Calculated properties

Ba4In2Te2Se5 (P4/mbm, #127), Mg_In center
functional: r2SCAN+rVV10, against HSE06's band edges
defect's acceptor level, above the valence-band top: 0.36 eV
defect's deepest level, from the nearer band edge: 0.36 eV

Ru7IrO16 (Immm)
functional: r²SCAN
density: 7.62 g/cm³
energy above competing phases: 0 meV/atom
cohesive energy: 5.19 eV/atom
states at Fermi level: 0.35 per eV per atom

Ga3SiCN3 (Pmn2_1, #31)
functional: HSE06
computed least direct gap: 3.49 eV

Ti4VC5 (I4/mmm, #139)
functional: r²SCAN
density: 5.09 g/cm³
energy above competing phases: 21 meV/atom
cohesive energy: 7.03 eV/atom
states at Fermi level: 0.25 per eV per atom

CdCN2 (R-3m, #166)
functional: B3LYP
formation energy: 0.1 eV/atom

Ba2ZnTeO6 (R-3m)
functional: r²SCAN
formation energy: -2.2 eV/atom

Ti5Si3C (P6_3/mcm, #193), (21-30) slab
functional: r²SCAN
work function: 4.6 eV

Ac4Ir2Cl (R-3m, #166)
functional: r2SCAN+D4
exfoliation energy: 60.0 meV/Å²
exfoliation energy without the dispersion term: 31.84 meV/Å²

Sr16Mn7GeMo8O48 (P-1, #2)
functional: r2SCAN+U
volume: 13 Å³/atom

Au3SnP7 (P2_1/m, #11)
functional: r²SCAN
net magnetic moment: 0.0 μB/atom

cubic double perovskite Sr2CrTaO6
functional: r2SCAN+U
magnetisation: 0.00 T

Mg8Sn8Sb15P (C2, #5)
functional: HSEsol
computed band gap: 1.1 eV

LuCoC2 (Amm2), (100) surface
functional: r²SCAN
adsorption energy of whole H2 in r2SCAN: -0.25 eV

Ag2InBO4 (I-4, #82), (100) slab
functional: r²SCAN
surface energy: 1.1 J/m2

LiCuIn2Te4 (I-4)
functional: r2SCAN+rVV10
formation energy: -0.5 eV/atom

ZnAl10O16 (R3m, #160)
functional: r2SCAN+rVV10
formation energy: -3.2 eV/atom

Nb3VC4 (Cmmm, #65)
functional: r²SCAN
density: 7.27 g/cm³
energy above competing phases: 62 meV/atom
cohesive energy: 7.38 eV/atom
states at Fermi level: 0.36 per eV per atom

Pb5Bi2S8 (P-3m1, #164)
functional: r²SCAN
net magnetic moment: 0.0 μB/atom

Li2CaSiO4 (Pmn21)
functional: r2SCAN+rVV10
density: 2.87 g/cm³
energy above competing phases: 14 meV/atom
cohesive energy: 5.64 eV/atom

Cd3BeTe4 (I-42m, #121)
functional: r²SCAN
electronic permittivity by r2SCAN: 7.44

LiCu7In8S16 (I-4, #82)
functional: r2SCANh
computed band gap: 1.2 eV

VPd3 (Pm-3m, #221)
functional: r²SCAN
net magnetic moment: 0.0 μB/atom

ThPtSi (I41md)
functional: r²SCAN
formation energy: -1.3 eV/atom

InGa2As3 (Cc)
functional: r²SCAN
computed band gap: 0.6 eV

Pt2In3 (P-3m1, #164)
functional: r²SCAN
formation energy: -0.6 eV/atom

Li2In2GeSe6 (Cc), (201) surface
functional: r2SCAN+rVV10
surface energy: 0.5 J/m2

Pd12PtCu6 (R-3), (32-51) surface
functional: r²SCAN
surface energy: 1.6 J/m2

Gd2Ni2Al (Immm, #71)
functional: r²SCAN
formation energy: -0.5 eV/atom

Zr2RhGe2 (C2/m, #12), (31-1) slab
functional: r²SCAN
work function: 4.2 eV

Zr6PtBi2 (P-62m), (0001) surface
functional: r²SCAN
adsorption energy of whole H2S in r2SCAN: -1.04 eV

ZrTaC2 (R-3m, #166)
functional: LDA
shear modulus: 215 GPa
Young's modulus: 522 GPa

LiGdCu2Sb2 (P-3m1, #164)
functional: r²SCAN
density: 7.49 g/cm³
energy above competing phases: 14 meV/atom
cohesive energy: 3.70 eV/atom
states at Fermi level: 0.07 per eV per atom